Computed values

Within PBEsol+SOC, YCu3As2 (P-3m1) is found to have a computed Eg of 0.0 eV.